Simulation summary

Compound	Case	Theory	Remark	¹¹⁵In NQCC (C_Q) [MHz]
low-density amorphous InGaZnO4 (5.24 g/cm³)	In atom (bonded to 5 O at 2.03 to 2.47 Å), defect-free, quenched sample 6	HSE06 on r²SCAN geometries	such values missed their lab check, which had only other elements; a learned potential made the glass	237